TiTaSiGe (Pmm2) / r²SCAN / formation energy from the elements: -0.33 eV/atom
Cs3BrI2 (I4/mmm) / r²SCAN / formation energy from the elements: -1.97 eV/atom
Zr3Ta3Sn4 (Amm2) / GGA-PBE / formation energy from the elements: -0.12 eV/atom
PtNi3SiGe3 (Pm) / GGA-PBEsol / formation energy from the elements: -0.45 eV/atom